Relaxed structures from a DFT study of interstitial Be at the Sb core of the 90° Shockley partial in GaSb (F-43m)

They can include metastable forms and reference structures, such as a clean host or a free molecule. Learned potentials proposed many of the starting structures, and made any amorphous part.

The defect in the dipole's cell (BeGa288Sb288, charge -3, net moment 1 μB), relaxed in r2SCAN:
577
Lattice="21.2393 -21.3152 0.0118 23.7565 21.3152 -0.032 0 0 17.3492" pbc="T T T"
Sb 22.127 -18.211 0.024
Ga 24.598 -17.314 0.021
Sb 24.488 -14.658 0.015
Sb 16.99 -14.629 0.011
Ga 19.492 -13.748 0.016
Ga 26.951 -13.726 0.008
Sb 11.878 -11.117 0.017
Sb 19.442 -11.086 0.014
Sb 26.906 -11.09 0.005
Ga 21.947 -10.21 0.011
Sb 21.962 -7.553 0.015
Sb 29.389 -7.594 -0.003
Ga 31.881 -6.759 0.006
Ga 24.466 -6.671 0.011
Ga 9.298 -6.63 0.019
Ga 16.97 -6.646 0.006
Sb 31.89 -4.141 0.013
Sb 9.206 -3.963 0.024
Sb 17.086 -3.984 0.003
Sb 24.557 -4.016 0.014
Sb 39.178 -4.028 -0.003
Ga 27.07 -3.163 0.012
Ga 34.35 -3.248 0.025
Ga 4.151 -3.111 0.023
Ga 19.637 -3.106 0.013
Sb 19.987 -0.457 0.015
Sb 27.279 -0.507 0.013
Sb 41.367 -0.447 -0.012
Be 32.015 -0.197 -0.012
Ga 22.504 0.456 0.017
Sb 30.491 2.961 0.014
Sb 22.853 3.103 0.012
Sb 38.376 3.109 -0.012
Sb 15.514 3.241 0.006
Ga 33.181 3.757 0.027
Ga 25.388 3.994 0.02
Ga 40.869 4.023 -0.017
Ga 17.991 4.068 0.008
Sb 33.124 6.497 0.004
Sb 18.063 6.701 0.002
Sb 25.507 6.655 0.007
Ga 28.037 7.525 0.015
Ga 35.638 7.494 -0.009
Ga 20.548 7.579 0
Sb 20.569 10.227 -0.004
Sb 28.067 10.193 0.001
Ga 15.608 11.068 -0.001
Ga 23.06 11.113 -0.006
Ga 30.589 11.071 0.004
Sb 15.575 13.7 0.011
Sb 30.555 13.746 -0.007
Sb 23.02 13.767 -0.01
Ga 18.032 14.638 -0.012
Ga 25.514 14.651 -0.009
Sb 25.412 17.308 -0.013
Ga 20.392 18.203 -0.016
Sb 34.307 -0.604 0.058
Sb 3.804 -0.452 0.114
Ga 29.756 0.332 0.076
Ga 1.271 0.449 0.055
Ga 8.601 0.429 0.086
Ga 14.927 0.685 0.352
Ga 12.645 0.673 1.353
Sb 13.214 -3.864 2.009
Sb 11.875 3.165 2.032
Sb 30.629 -11.081 2.148
Ga 13.163 -6.555 2.099
Ga 7.035 4.06 2.129
Ga 14.286 4.159 2.138
Ga 9.421 7.608 2.102
Sb 18.392 -18.19 2.19
Ga 20.878 -17.299 2.193
Sb 20.755 -14.644 2.185
Sb 28.196 -14.616 2.16
Ga 23.243 -13.762 2.182
Ga 15.709 -13.747 2.185
Sb 15.672 -11.073 2.175
Sb 23.191 -11.108 2.179
Ga 10.623 -10.18 2.19
Ga 18.188 -10.187 2.187
Ga 25.677 -10.215 2.18
Ga 33.128 -10.246 2.164
Sb 25.686 -7.57 2.179
Sb 33.107 -7.623 2.175
Sb 10.628 -7.479 2.181
Sb 18.207 -7.52 2.195
Ga 28.178 -6.702 2.17
Ga 35.581 -6.732 2.187
Ga 20.732 -6.65 2.189
Sb 28.243 -4.064 2.182
Sb 35.53 -4.105 2.211
Sb 5.457 -3.979 2.2
Sb 20.844 -3.99 2.2
Ga 30.723 -3.199 2.18
Ga 23.37 -3.096 2.194
Ga 37.953 -3.125 2.171
Ga 7.961 -3.025 2.238
Ga 15.84 -3.046 2.15
Sb 37.735 -0.464 2.166
Sb 16.39 -0.429 2.248
Sb 23.658 -0.443 2.215
Ga 18.878 0.451 2.212
Ga 26.199 0.458 2.229
Ga 42.546 0.473 2.159
Sb 34.573 2.96 2.2
Sb 4.603 3.1 2.18
Sb 19.144 3.106 2.177
Sb 26.645 3.093 2.179
Ga 29.246 3.92 2.188
Ga 21.643 4.006 2.182
Ga 37.055 3.976 2.167
Sb 29.311 6.606 2.167
Sb 36.959 6.646 2.16
Sb 21.762 6.664 2.169
Sb 14.351 6.769 2.168
Ga 31.868 7.45 2.175
Ga 16.845 7.581 2.17
Ga 24.267 7.557 2.172
Sb 16.849 10.213 2.169
Sb 24.304 10.217 2.165
Sb 31.878 10.159 2.162
Ga 19.325 11.11 2.163
Ga 26.813 11.105 2.166
Sb 19.281 13.756 2.157
Sb 26.787 13.769 2.163
Ga 21.758 14.649 2.157
Ga 29.296 14.668 2.166
Sb 21.649 17.301 2.15
Ga 24.121 18.194 2.152
Sb 23.805 20.856 2.166
Sb 31.152 -0.602 2.263
Ga 35.206 0.325 2.335
Ga 5.101 0.457 2.268
Sb 7.688 -0.359 2.428
Sb 12.658 -0.38 3.878
Ga 12.068 -2.976 4.232
Ga 10.673 4.119 4.232
Ga 26.962 -13.761 4.344
Sb 26.908 -11.116 4.343
Ga 14.39 -10.162 4.335
Ga 21.955 -10.21 4.349
Ga 29.389 -10.232 4.326
Sb 29.379 -7.603 4.34
Sb 14.399 -7.468 4.309
Ga 31.868 -6.769 4.341
Ga 24.481 -6.654 4.349
Sb 31.872 -4.161 4.349
Sb 39.195 -4.029 4.331
Sb 41.403 -0.444 4.344
Ga 38.901 0.464 4.319
Sb 15.433 3.106 4.282
Sb 22.862 3.104 4.347
Sb 38.377 3.101 4.339
Sb 8.209 3.231 4.332
Ga 17.921 3.991 4.339
Ga 25.402 3.998 4.344
Ga 40.867 4.018 4.334
Sb 33.13 6.503 4.342
Sb 18.035 6.645 4.334
Sb 10.659 6.746 4.255
Sb 25.519 6.664 4.334
Ga 20.524 7.545 4.336
Ga 28.053 7.538 4.327
Ga 35.64 7.497 4.331
Ga 13.131 7.618 4.336
Sb 13.119 10.238 4.336
Sb 20.554 10.2 4.328
Sb 28.092 10.215 4.326
Ga 15.612 11.084 4.334
Ga 23.045 11.095 4.332
Ga 30.62 11.114 4.322
Sb 15.582 13.713 4.337
Sb 23.006 13.752 4.327
Sb 30.621 13.809 4.323
Ga 18.042 14.641 4.326
Ga 25.498 14.638 4.327
Sb 25.386 17.295 4.325
Ga 20.408 18.205 4.324
Sb 22.133 -18.206 4.363
Ga 24.606 -17.307 4.361
Sb 24.486 -14.656 4.352
Sb 16.995 -14.637 4.354
Ga 19.496 -13.752 4.356
Sb 11.881 -11.116 4.355
Sb 19.451 -11.091 4.35
Sb 21.98 -7.552 4.35
Ga 16.942 -6.608 4.362
Ga 9.383 -6.512 4.358
Sb 24.593 -4 4.353
Sb 17.023 -3.935 4.374
Sb 9.408 -3.799 4.364
Ga 34.301 -3.176 4.357
Ga 4.115 -3.123 4.356
Ga 19.593 -3.085 4.364
Ga 27.102 -3.11 4.358
Sb 33.847 -0.582 4.387
Sb 3.766 -0.461 4.364
Sb 27.443 -0.467 4.357
Sb 19.929 -0.436 4.446
Ga 15.141 0.433 4.399
Ga 1.254 0.453 4.353
Ga 22.464 0.459 4.399
Sb 30.504 3.009 4.355
Ga 33.17 3.769 4.363
Ga 29.995 0.369 4.483
Ga 8.798 0.665 4.702
Ga 11.076 0.659 5.706
Sb 37.696 -0.467 6.449
Sb 11.824 3.149 6.378
Ga 9.43 7.587 6.444
Sb 18.386 -18.202 6.54
Ga 20.872 -17.306 6.536
Sb 20.753 -14.648 6.529
Sb 28.193 -14.61 6.527
Ga 15.697 -13.757 6.515
Ga 23.244 -13.762 6.525
Sb 15.668 -11.082 6.499
Sb 23.194 -11.105 6.521
Sb 30.633 -11.094 6.488
Ga 10.62 -10.182 6.52
Ga 18.186 -10.201 6.515
Ga 25.682 -10.205 6.509
Ga 33.118 -10.225 6.513
Sb 25.698 -7.556 6.518
Sb 33.102 -7.605 6.516
Sb 10.626 -7.483 6.525
Sb 18.215 -7.538 6.511
Ga 20.737 -6.659 6.516
Ga 28.191 -6.671 6.51
Ga 35.581 -6.736 6.511
Ga 13.157 -6.558 6.498
Sb 35.532 -4.114 6.498
Sb 5.43 -4.016 6.512
Sb 20.853 -4.001 6.514
Sb 28.279 -4.03 6.525
Sb 13.201 -3.866 6.489
Ga 7.92 -3.056 6.511
Ga 23.379 -3.102 6.518
Ga 30.752 -3.107 6.498
Ga 37.949 -3.122 6.485
Sb 23.712 -0.454 6.524
Ga 35.108 0.326 6.524
Ga 26.227 0.453 6.504
Ga 42.571 0.461 6.525
Sb 4.601 3.111 6.52
Sb 19.118 3.096 6.515
Sb 26.64 3.098 6.506
Ga 37.029 3.948 6.515
Ga 14.307 4.018 6.467
Ga 21.634 3.992 6.51
Ga 29.22 3.963 6.495
Ga 7.044 4.07 6.529
Sb 29.297 6.635 6.497
Sb 36.949 6.628 6.499
Sb 14.332 6.667 6.483
Sb 21.756 6.655 6.505
Ga 16.818 7.546 6.496
Ga 24.266 7.542 6.503
Ga 31.848 7.484 6.484
Sb 16.838 10.188 6.497
Sb 24.301 10.203 6.498
Sb 31.869 10.181 6.49
Ga 19.319 11.089 6.495
Ga 26.81 11.084 6.494
Sb 19.283 13.736 6.488
Sb 26.775 13.747 6.492
Ga 21.759 14.645 6.497
Ga 29.282 14.638 6.486
Sb 21.658 17.299 6.493
Ga 24.13 18.2 6.501
Sb 23.86 20.868 6.524
Ga 15.79 -3.003 6.567
Sb 31.344 -0.55 6.569
Sb 7.343 -0.438 6.618
Ga 4.866 0.448 6.569
Ga 18.639 0.458 6.606
Sb 34.524 2.974 6.56
Sb 16.041 -0.342 6.753
Sb 11.071 -0.411 8.21
Sb 14.431 -7.524 8.644
Sb 39.185 -4.061 8.643
Ga 11.699 -3.006 8.558
Ga 29.91 0.368 8.571
Ga 10.687 4.096 8.564
Sb 10.65 6.722 8.611
Ga 13.133 7.574 8.647
Sb 22.137 -18.211 8.705
Ga 24.605 -17.31 8.699
Sb 16.971 -14.65 8.69
Sb 24.495 -14.653 8.692
Ga 19.478 -13.758 8.695
Ga 26.957 -13.716 8.684
Sb 11.874 -11.119 8.692
Sb 19.437 -11.094 8.691
Sb 26.916 -11.078 8.68
Ga 14.394 -10.205 8.671
Ga 21.944 -10.21 8.688
Ga 29.404 -10.205 8.656
Sb 21.967 -7.551 8.691
Sb 29.411 -7.568 8.672
Ga 24.472 -6.658 8.687
Ga 31.901 -6.707 8.687
Ga 9.297 -6.628 8.692
Ga 16.967 -6.648 8.682
Sb 31.917 -4.076 8.672
Sb 9.205 -3.962 8.698
Sb 17.085 -3.986 8.678
Sb 24.579 -4.003 8.694
Ga 34.408 -3.274 8.726
Ga 4.153 -3.116 8.701
Ga 19.634 -3.106 8.688
Ga 27.085 -3.103 8.683
Sb 19.991 -0.458 8.688
Sb 27.371 -0.457 8.686
Sb 41.348 -0.464 8.672
Ga 1.288 0.448 8.748
Ga 38.813 0.372 8.673
Ga 22.512 0.455 8.682
Sb 30.434 3.02 8.662
Sb 38.348 3.033 8.673
Sb 8.273 3.108 8.665
Sb 22.858 3.103 8.68
Sb 15.516 3.24 8.679
Ga 33.055 3.848 8.661
Ga 25.397 3.991 8.675
Ga 40.833 4 8.675
Ga 17.993 4.07 8.68
Sb 33.094 6.555 8.657
Sb 18.064 6.704 8.672
Sb 25.509 6.653 8.674
Ga 28.04 7.525 8.671
Ga 35.622 7.492 8.66
Ga 20.551 7.578 8.673
Sb 13.122 10.199 8.651
Sb 20.569 10.225 8.669
Sb 28.066 10.192 8.669
Ga 15.608 11.066 8.663
Ga 23.063 11.108 8.668
Ga 30.588 11.068 8.665
Sb 15.573 13.695 8.666
Sb 30.555 13.744 8.662
Sb 23.022 13.761 8.665
Ga 18.036 14.616 8.651
Ga 25.517 14.644 8.666
Sb 25.415 17.301 8.665
Ga 20.391 18.191 8.656
Sb 3.815 -0.455 8.798
Ga 8.602 0.428 8.76
Sb 34.809 -0.684 8.962
Ga 14.927 0.685 9.026
Ga 12.645 0.672 10.026
Sb 13.213 -3.863 10.683
Sb 37.427 -0.583 10.702
Sb 11.876 3.164 10.706
Sb 28.195 -14.62 10.834
Sb 15.644 -11.117 10.849
Sb 30.625 -11.092 10.821
Ga 33.123 -10.269 10.832
Sb 33.104 -7.65 10.836
Ga 28.2 -6.661 10.84
Ga 13.161 -6.554 10.772
Sb 28.295 -4.01 10.844
Ga 37.988 -3.162 10.816
Ga 15.838 -3.045 10.824
Sb 30.994 -0.468 10.82
Ga 42.531 0.454 10.832
Sb 19.148 3.11 10.85
Ga 36.939 3.826 10.825
Ga 29.211 3.955 10.839
Ga 7.038 4.057 10.804
Ga 14.288 4.157 10.812
Sb 36.884 6.545 10.826
Sb 29.296 6.63 10.845
Sb 21.764 6.665 10.845
Sb 14.354 6.766 10.841
Ga 31.848 7.479 10.843
Ga 9.42 7.599 10.776
Ga 16.846 7.581 10.842
Ga 24.273 7.553 10.845
Sb 16.848 10.212 10.838
Sb 24.306 10.214 10.841
Sb 31.869 10.178 10.837
Ga 19.325 11.107 10.838
Ga 26.817 11.095 10.843
Sb 19.278 13.752 10.831
Sb 26.788 13.761 10.84
Ga 21.757 14.641 10.831
Ga 29.299 14.659 10.841
Sb 21.647 17.29 10.822
Ga 24.118 18.188 10.827
Sb 23.797 20.849 10.844
Sb 18.394 -18.205 10.859
Ga 20.877 -17.301 10.866
Sb 20.754 -14.646 10.858
Ga 15.65 -13.809 10.856
Ga 23.245 -13.757 10.855
Sb 23.198 -11.101 10.852
Ga 10.619 -10.176 10.861
Ga 18.165 -10.214 10.861
Ga 25.686 -10.198 10.852
Sb 10.627 -7.476 10.855
Sb 18.196 -7.539 10.869
Sb 25.705 -7.548 10.851
Ga 35.587 -6.813 10.873
Ga 20.722 -6.66 10.862
Sb 35.582 -4.204 10.885
Sb 5.46 -3.987 10.877
Sb 20.838 -3.997 10.873
Ga 23.364 -3.096 10.861
Ga 30.797 -3.131 10.855
Ga 7.961 -3.028 10.913
Sb 16.392 -0.429 10.921
Sb 23.659 -0.443 10.884
Ga 5.11 0.454 10.947
Ga 18.88 0.454 10.882
Ga 26.198 0.458 10.861
Sb 34.287 2.977 10.865
Sb 4.607 3.096 10.855
Sb 26.629 3.099 10.852
Ga 21.65 4.006 10.853
Ga 33.517 0.401 10.959
Sb 7.695 -0.361 11.104
Sb 12.659 -0.379 12.553
Ga 12.068 -2.975 12.906
Ga 38.743 0.407 12.863
Ga 10.674 4.114 12.907
Sb 10.659 6.741 12.928
Sb 22.138 -18.21 13.031
Ga 24.609 -17.308 13.032
Sb 16.974 -14.659 13.019
Sb 24.486 -14.657 13.023
Ga 19.481 -13.766 13.024
Ga 26.962 -13.763 13.016
Sb 11.877 -11.118 13.024
Sb 19.442 -11.103 13.022
Sb 26.906 -11.118 13.015
Ga 14.385 -10.167 13.005
Ga 21.949 -10.216 13.02
Ga 29.387 -10.239 12.996
Sb 21.976 -7.557 13.021
Sb 29.374 -7.609 13.007
Sb 14.396 -7.472 12.981
Ga 31.868 -6.806 12.999
Ga 24.479 -6.656 13.018
Ga 16.939 -6.611 13.034
Ga 9.383 -6.512 13.034
Sb 31.886 -4.194 13.002
Sb 24.591 -4 13.019
Sb 39.191 -4.037 13.007
Sb 17.019 -3.937 13.046
Sb 9.408 -3.8 13.04
Ga 34.344 -3.312 13.031
Ga 4.115 -3.127 13.031
Ga 19.589 -3.086 13.034
Ga 27.101 -3.111 13.013
Sb 3.767 -0.465 13.037
Sb 27.388 -0.457 13.035
Sb 41.307 -0.46 12.969
Ga 1.255 0.449 13.023
Ga 29.896 0.449 13.031
Sb 15.435 3.108 12.957
Sb 22.862 3.106 13.026
Sb 30.445 3.065 13.041
Sb 38.338 3.062 12.981
Sb 8.211 3.227 13.007
Ga 17.923 3.993 13.012
Ga 25.4 4.002 13.022
Ga 40.841 3.992 12.982
Sb 18.036 6.648 13.008
Sb 33.098 6.568 13.038
Sb 25.519 6.666 13.016
Ga 20.525 7.547 13.012
Ga 28.054 7.535 13.02
Ga 35.631 7.494 12.998
Ga 13.132 7.609 13.009
Sb 13.12 10.227 13.007
Sb 20.552 10.202 13.007
Sb 28.092 10.213 13.012
Ga 15.618 11.057 13.017
Ga 23.046 11.093 13.009
Ga 30.619 11.111 13.009
Sb 15.591 13.679 13.028
Sb 23.005 13.75 13.003
Sb 30.621 13.807 13.004
Ga 18.04 14.634 13.004
Ga 25.498 14.634 13.003
Sb 25.385 17.291 12.999
Ga 20.402 18.201 12.99
Sb 19.926 -0.436 13.117
Ga 15.142 0.434 13.072
Ga 22.46 0.46 13.065
Ga 33.082 3.87 13.057
Sb 33.934 -0.731 13.292
Ga 8.802 0.663 13.378
Ga 11.078 0.659 14.384
Sb 31.286 -0.621 15.035
Sb 37.744 -0.474 15.127
Ga 42.526 0.457 15.149
Sb 11.824 3.148 15.054
Ga 14.307 4.019 15.143
Ga 9.43 7.582 15.116
Sb 18.381 -18.202 15.189
Ga 20.87 -17.31 15.196
Sb 20.75 -14.651 15.195
Sb 28.191 -14.613 15.2
Ga 15.706 -13.75 15.185
Ga 23.241 -13.765 15.194
Sb 15.67 -11.078 15.17
Sb 23.19 -11.108 15.192
Sb 30.63 -11.1 15.16
Ga 10.621 -10.185 15.196
Ga 18.188 -10.2 15.187
Ga 25.679 -10.211 15.181
Ga 33.119 -10.238 15.183
Sb 25.691 -7.561 15.188
Sb 33.101 -7.62 15.184
Sb 10.626 -7.485 15.199
Sb 18.214 -7.537 15.183
Ga 35.587 -6.77 15.199
Ga 20.736 -6.66 15.187
Ga 28.187 -6.687 15.18
Ga 13.157 -6.559 15.171
Sb 35.543 -4.148 15.21
Sb 5.43 -4.016 15.188
Sb 20.849 -4.002 15.184
Sb 28.262 -4.042 15.183
Sb 13.202 -3.866 15.163
Ga 30.761 -3.217 15.172
Ga 7.92 -3.056 15.186
Ga 23.374 -3.106 15.185
Ga 37.948 -3.138 15.172
Ga 15.79 -3.003 15.24
Sb 23.69 -0.455 15.201
Ga 4.867 0.447 15.24
Ga 35.268 0.414 15.204
Ga 26.191 0.475 15.177
Sb 34.552 3.007 15.173
Sb 4.6 3.11 15.193
Sb 19.117 3.097 15.191
Sb 26.629 3.107 15.202
Ga 29.213 3.949 15.221
Ga 21.632 3.993 15.187
Ga 37.054 3.978 15.165
Ga 7.043 4.068 15.202
Sb 29.298 6.627 15.202
Sb 36.955 6.648 15.165
Sb 14.332 6.668 15.161
Sb 21.755 6.655 15.182
Ga 16.819 7.541 15.177
Ga 24.264 7.544 15.183
Ga 31.846 7.484 15.208
Sb 16.841 10.181 15.185
Sb 24.299 10.205 15.177
Sb 31.868 10.181 15.186
Ga 19.317 11.096 15.176
Ga 26.809 11.085 15.177
Sb 19.278 13.746 15.173
Sb 26.774 13.748 15.17
Ga 29.281 14.638 15.165
Ga 21.755 14.651 15.171
Sb 21.651 17.306 15.166
Ga 24.126 18.202 15.17
Sb 23.831 20.867 15.175
Sb 7.344 -0.438 15.293
Ga 18.639 0.458 15.28
Sb 16.041 -0.342 15.427
Sb 11.071 -0.411 16.887
Ga 11.701 -3.007 17.234
Ga 10.687 4.098 17.24
Ga 14.4 -10.201 17.344
Ga 29.395 -10.225 17.329
Sb 14.433 -7.521 17.317
Ga 38.86 0.469 17.323
Sb 8.272 3.109 17.34
Sb 10.649 6.725 17.286
Ga 13.132 7.579 17.324
Sb 13.12 10.207 17.331
